Simulation summary

At the PBEsol + Landauer transport level, Cu at the Σ9 (114)[1-10] symmetric tilt grain boundary in fcc Ir (substituting for Ir, 0.8 solute atoms per nm²) (remark: the same calculation in r2SCAN missed its lab check on pure metals' clean boundaries; a lower structure may exist; may not be converged) shows a segregation-induced change in GB specific resistance of 0.012 fΩ m², a resistance-area product of 0.555 fΩ m², a mean reflection coefficient for electrons of 53.4 % and a specific Landauer conductance (per unit area) of 0.9611 ×10¹⁵ S/m².
According to TASK on r2SCAN geometries, diamond (space group Fd-3m) doped with 3.12 at.% substitutional antimony on carbon sites (5.5×10²¹ atoms/cm³) (without spin-orbit coupling, periodic arrangement of neutral dopant atoms, undoped bulk r2SCAN cell dimensions) (remark: the same calculation in HSE06 missed its lab check) has a Drude effective mass of the dopant-free host with as many conduction electrons, modelled with rigid bands of 0.436 m_0 and a ħω_p (unscreened, undoped host in the RBA, equal electron density) of 4.19 eV.
According to transition-state theory on HSE06-D3(BJ)//r2SCAN+rVV10, the reaction Zn(C2H5)2(g) → ZnC2H5* + C2H5* (dissociative adsorption; ZnC2H5 goes to the As atom and C2H5 to the In atom) at two bonded surface atoms (bare In and bare As) on bare InAs(110) surface (periodic surface cell, 1.57 nm²) (remark: r2SCAN+rVV10 missed its lab check on barriers) has a log k (base 10, s⁻¹) referenced to the adsorbed state, T = 400 °C of 9.5, a log k (base 10, s⁻¹) referenced to the adsorbed state, T = 550 °C of 10.0 and a log k (base 10, s⁻¹) referenced to the adsorbed state, T = 700 °C of 10.3.
According to hybrid DFT (HSE06), hafnium incorporated on the cerium sublattice in ceria (CeO<sub>2</sub>) has a lower limit of the stable charge states of 0.00 e.
According to DFT-PBEsol, a random distribution of Pd on the Cu sublattice of Al<sub>2</sub>Cu (space group I4/mcm, no. 140) (defect-to-lattice-site ratio 2.9:100, corresponding to 9% of the copper positions) has a ρ of 4.60 g/cm³ and a volume dilatation referred to a perfect lattice of as many sites (uncertain by no less than 0.5 percentage points) of 0.7 %.
According to optB88-vdW//rev-vdW-DF2, CH<sub>3</sub>O on acac-precovered Rh(111) (1.3 acac/nm²) (1.57 nm² cell, acac: acetylacetonate) (remark: the same calculation in rev-vdW-DF2 missed its lab check on clean surfaces; the clean surface's cell may differ in width) has a change in adsorption energy relative to the clean surface (positive = weaker binding) of -0.04 eV.
According to hybrid DFT (HSE06), interstitial H near the interface of pseudomorphic Si on Si0.75Ge0.25(001) (2.7 Å into the Si0.75Ge0.25 from interface 1, bonded to 2 Si at charge +1, bonded to 1 Si at charge -1, Fermi level at the VBM of Si0.75Ge0.25, against H2 molecules) (remark: one site in one model; not checked against measurements) has a ΔE<sub>f</sub>, charge state +1 of 1.02 eV, a ΔE<sub>f</sub>, charge state 0 of 1.74 eV and a ΔE<sub>f</sub>, charge state -1 of 2.17 eV.
At the rev-vdW-DF2 level, (CH3)2NNH2 on the Ru(0001) surface at a hexafluoroacetylacetonate precoverage of 1.3 nm⁻² (1.59 nm² cell, hfac: hexafluoroacetylacetonate) (remark: this method missed its lab check on clean surfaces; the clean surface's cell may differ in width) shows a change in adsorption energy relative to the clean surface (positive = weaker binding) of -0.67 eV.